Simulation summary

PdLaSi<sub>2</sub> (Cmcm) by DFT-r2SCAN → magnetic moment 0.00 Bohr magnetons per atom
Nb<sub>2</sub>B (I4/m) by DFT-r2SCAN → magnetic moment 0.00 Bohr magnetons per atom
Mn<sub>2</sub>NbB<sub>4</sub> (Immm) by DFT-r2SCAN → magnetic moment 0.67 Bohr magnetons per atom
Ni<sub>4</sub>Zr<sub>3</sub>Ge<sub>4</sub> (Immm) by DFT-r2SCAN → magnetic moment 0.00 Bohr magnetons per atom
Tm<sub>4</sub>Ba<sub>3</sub>O<sub>9</sub> (R32) by DFT-r2SCAN (remark: 4f moments left out) → magnetic moment 0.00 Bohr magnetons per atom
V2WMo (Fm-3m) by DFT-r2SCAN → magnetic moment 0.00 Bohr magnetons per atom
rocksalt calcium monosulfide by DFT-HSE06 → magnetic moment 0.00 Bohr magnetons per atom
ZnMn<sub>2</sub>C (P6<sub>3</sub>/mmc) by DFT-r2SCAN (remark: the magnetic order is undecided) → magnetic moment 0.00 Bohr magnetons per atom
SnTiO<sub>4</sub> (Cmmm) by DFT-HSE06 → magnetic moment 0.00 Bohr magnetons per atom
Ga<sub>3</sub>Cu<sub>3</sub>SiSe<sub>8</sub> (P-4) by DFT-r2SCAN → magnetic moment 0.00 Bohr magnetons per atom
SnBiTe<sub>3</sub> (R3m) by r2SCAN+rVV10 → magnetic moment 0.00 Bohr magnetons per atom
Li<sub>4</sub>Ge<sub>3</sub>SiO<sub>10</sub> (P1) by DFT-r2SCAN → magnetic moment 0.00 Bohr magnetons per atom
ZnNi<sub>2</sub>Sc<sub>2</sub> (P4/m) by DFT-r2SCAN → magnetic moment 0.00 Bohr magnetons per atom
DyBrF<sub>2</sub> (R-3m) by HSE06+D3 (remark: 4f moments left out) → magnetic moment 0.00 Bohr magnetons per atom
AlFe<sub>8</sub>Nb<sub>3</sub> (P3m1) by DFT-r2SCAN (remark: the magnetic order is undecided) → magnetic moment 1.35 Bohr magnetons per atom
Ir<sub>4</sub>RbSb<sub>12</sub> (Im-3) by DFT-r2SCAN → magnetic moment 0.00 Bohr magnetons per atom
double perovskite WNiCa<sub>2</sub>O<sub>6</sub> by r2SCAN+U → magnetic moment 0.00 Bohr magnetons per atom
Al<sub>3</sub>Sc<sub>7</sub> (Immm) by DFT-r2SCAN (remark: the magnetic order is undecided) → magnetic moment 0.30 Bohr magnetons per atom
Cu<sub>2</sub>Ca<sub>4</sub>O<sub>7</sub> (P2<sub>1</sub>/c) by r2SCAN+U → magnetic moment 0.00 Bohr magnetons per atom
defect chalcopyrite Al<sub>2</sub>CdTe<sub>4</sub> (I-4) by DFT-r2SCAN → magnetic moment 0.00 Bohr magnetons per atom
SnCuAgTe<sub>3</sub> (Cc) by r2SCAN+rVV10 → magnetic moment 0.00 Bohr magnetons per atom
Ca<sub>4</sub>Se<sub>3</sub> (R-3m) by DFT-r2SCAN → magnetic moment 0.00 Bohr magnetons per atom
Y<sub>4</sub>CBi<sub>2</sub> (I4/mmm) by r2SCAN+rVV10 (remark: the magnetic order is undecided) → magnetic moment 0.12 Bohr magnetons per atom
InBa<sub>3</sub>Na (Cmcm) by r2SCAN+rVV10 → magnetic moment 0.00 Bohr magnetons per atom